Within r²SCAN+rVV10, wurtzite-structure GaN containing 8.33 at.% strontium and 8.33 at.% titanium relative to total cations (relaxed lattice parameters and positions (zero stress), one Ga40Sr4Ti4N48 SQS, no configurational averaging) is found to have a volume per cation site of 23.99 Å3, an axial ratio c/a of 1.610 and a ⟨u⟩ of 0.3798. the gas-phase reaction Ti(tBu)4 → Ti(tBu)3 + tBu was studied in ωB97M-V//PBE0-D3(BJ), where its bond-breaking enthalpy at 298 K equals 200.5 kJ/mol, its Gibbs free energy change of the reaction at 298 K and 1 bar equals 127 kJ/mol, its Gibbs free energy change of the reaction at 500 K and 1 bar equals 80 kJ/mol and its Gibbs free energy change of the reaction at 700 K and 1 bar equals 35 kJ/mol. Nb(Al) in cubic NiAl (space group Pm-3m) was studied in RPBE (remark: not checked against measurements), where its defect formation energy relative to the lowest-energy Nb site at the Ni-rich limit where a native defect becomes spontaneous equals 0.00 eV, its defect formation energy relative to the lowest-energy Nb site at the Al-rich limit where a native defect becomes spontaneous equals 0.00 eV and its relative formation energy of Nb (most stable site = 0) at chemical potentials midway between the two limits equals 0.00 eV. the aqueous cleavage of the Ge-Ge bond of Ge(GeH3)(OH)2-GeH3 (a cluster model of germanium) by water (helped by F⁻) (3 further explicit waters, etchant at 1 mol/L, direct path with no adduct) was studied in ωB97M-V/SMD//B3LYP-D4 (remark: this method missed its lab check; ωB97M-V's barriers for Ge and SiGe are far above those from measured etch rates), where its gas-phase electronic component of the free-energy barrier at 25 °C equals -29.1 kJ/mol, its implicit solvation term in ΔG‡ (25 °C) equals 89.2 kJ/mol, its ΔZPE‡ at 25 °C equals -5.7 kJ/mol, its thermal enthalpy contribution to the Gibbs free energy of activation at 25 °C equals -4.8 kJ/mol and its −TΔS‡ at 25 °C equals 65.0 kJ/mol. Ni(i) in cubic BAs (space group F-43m) (neutral defects at 1e20 cm⁻³) was studied in PBEsol (partly with r²SCAN force constants) + T-matrix and Boltzmann transport (remark: the same calculation in r2SCAN missed its lab check), where its average defect scattering rate of 1.5 THz phonons from the force-constant difference alone equals 0.50 ns⁻¹, its average defect scattering rate of 2 THz phonons from the force-constant difference alone equals 1.9 ns⁻¹, its average defect scattering rate of 3 THz phonons from the force-constant difference alone equals 22 ns⁻¹, its average defect scattering rate of 4 THz phonons from the force-constant difference alone equals 86 ns⁻¹, its average defect scattering rate of 6 THz phonons from the force-constant difference alone equals 34 ns⁻¹ and its average defect scattering rate of 8 THz phonons from the force-constant difference alone equals 56 ns⁻¹. gaseous GeMe3(OCH2CF3) was studied in PBE0-D3(BJ), where its d(Ge-C), centre to ligand equals 1.943 Å, its d(Ge-O), centre to ligand equals 1.811 Å, its IAO charge on the central Ge equals 1.21 e and its Q_Bader of the central Ge equals 1.82 e. H loss from cyclo[CCHCHCHCH]* to the surface, giving cyclo[CCCHCHCH]* + H*, on Al/Rh-terminated RhAl(110) was studied in harmonic transition-state theory on r²SCAN+rVV10//rev-vdW-DF2 (remark: the same calculation in rev-vdW-DF2 missed its lab check on barriers), where its log10(k_1/s⁻¹), forward step, T = 200 °C equals 9.0, its log10(k_1/s⁻¹), forward step, T = 300 °C equals 9.7, its log10(k_1/s⁻¹), forward step, T = 400 °C equals 10.3 and its log10 of the reverse rate constant in s⁻¹ at 300 °C, per site at unit coverages equals 5.4. the gas-phase dissociative ionization e⁻ + GeMe3(CH2tBu) → GeMe2(CH2tBu)⁺ + CH3 + 2 e⁻ was studied in ωB97M-V//ωB97X-D3(BJ) (remark: not checked against measurements), where its thermodynamic threshold (T = 0 K) equals 9.37 eV. Within r²SCAN molecular dynamics, one impact of a neutral 5 eV Ar atom on graphite(0001) surface (incidence angle 60° from the surface normal, impact parameters 1.62 and 0.99 Å to two top-layer C atoms, slab at 0 K) (remark: not checked against measurements; one trajectory, not a mean) is found to have a final number of broken substrate bonds of 0.00. An O atom (bonded to 3 Ga at 1.83 to 1.93 Å) in amorphous oxide of In and Ga in the atomic ratio 1:5 (pristine, quenched model 1) was studied in LAK on r²SCAN geometries (remark: such values missed their lab check; a learned potential made the glass), where its C_Q(¹⁷O) equals 3.98 MHz. Within r²SCAN, an O atom (bonded to 1 Ga and 2 Zn; 3.36 Å from the defect) at an O vacancy (charge 0; the missing O was bonded to 1 In, 1 Ga and 1 Zn; nearest metals Ga at 1.5 Å, Zn at 1.8 Å, In at 1.8 Å, In at 3.4 Å and Zn at 3.4 Å) in amorphous InGaZnO4 generated with a cooling rate of 3 K/ps (remark: such values missed their lab check; a learned potential made the glass) is found to have a C_Q(¹⁷O) of 3.92 MHz and an electric field gradient asymmetry parameter of 0.70. Within ωB97M-V//ωB97X-D3(BJ), the gas-phase reaction Co(OH)⁻ → Co + OH⁻ (remark: not checked against measurements) is found to have a dissociation energy D_0 of 3.14 eV.